Simulation summary

crystal  case  functional  remark  electronic reaction energy [eV]  reaction free energy with each gas at 1 bar (200 °C) [eV]  reaction free energy with each gas at 1 bar (300 °C) [eV]  reaction free energy with each gas at 1 bar (400 °C) [eV]
the reaction MoOF4(g) + 19/9 CH3CH(CH3)OH(g) → Mo(s) + 2 CH3C(CH3)O(g) + 1/3 CO2(g) + 4/9 H2O(g) + 4 HF(g)  -  r2SCAN+rVV10//rev-vdW-DF2  this method missed its lab check, putting depositions too far uphill  3.47  0.64  0.10  -0.44
RuO4(g) + 4 CH3CH(CH3)OH(g) → Ru(s) + 4 CH3C(CH3)O(g) + 4 H2O(g)  -  rev-vdW-DF2  this method missed its lab check, putting depositions too far uphill  -3.47  -6.28  -6.81  -7.34
reaction Rh(hfac)(CO)2(g) + 11/2 H2(g) → Rh(s) + CF3CHO(g) + 3 CO(g) + 2 CH4(g) + 3 HF(g)  hfac: hexafluoroacetylacetonate  r2SCAN+rVV10//rev-vdW-DF2  this method missed its lab check, putting depositions too far uphill  -1.03  -2.96  -3.47  -3.96